Simulation summary

Zn2Sn2AsP3 (C2), (100) face by r2SCAN (remark: may be polar) -> surface energy per unit area 1.00 J/m²
Hf3CN (Fddd), (100) face by r2SCAN -> surface energy per unit area 1.94 J/m²
ZrTeSe (P3m1), (0001) face by r2SCAN+D4 -> surface energy per unit area 0.12 J/m²
Mg2SnGeSb4 (I-4), (110) face by r2SCAN (remark: may be polar) -> surface energy per unit area 0.62 J/m²
Hf4InGaC2 (P-6m2), (10-11) face by PBEsol -> surface energy per unit area 2.19 J/m²
Ga2Te (P42/ncm), (111) face by r2SCAN -> surface energy per unit area 0.54 J/m²
AgGaGe2P4 (I-42m), (103) face by r2SCAN -> surface energy per unit area 0.76 J/m²
RhTe2 (Pa-3), (100) face by r2SCAN+rVV10 -> surface energy per unit area 0.67 J/m²
InGeTe2 (P21/c), (111) surface by r2SCAN+rVV10 (remark: perhaps lowered by a distortion) -> surface energy per unit area 0.26 J/m²
Al3BS6 (P21/c), (001) surface by r2SCAN -> surface energy per unit area 0.43 J/m²
BaLu2MnO5 (Pnma), (010) face by r2SCAN+U -> surface energy per unit area 1.20 J/m²
Mo4N2H (I-4m2), (100) face by r2SCAN -> surface energy per unit area 1.75 J/m²